Calculated properties

melt-quenched amorphous InGaZnO$_{4}$ (quench rate 270 K/ps), O atom (bonded to 3 In and 1 Ga; 3.56 Å from the defect) at an O vacancy holding one H (charge +1; as H on metal; the missing O was bonded to 2 In and 1 Ga; nearest metals Ga at 1.9 Å, In at 2.3 Å, In at 2.6 Å, Zn at 2.8 Å and In at 3.1 Å)
functional: HSE06 on r2SCAN geometries
remark: such values missed their lab check; a learned potential made the glass; the sign means little, as η is near 1
quadrupole coupling C_Q of ¹⁷O: -1.29 MHz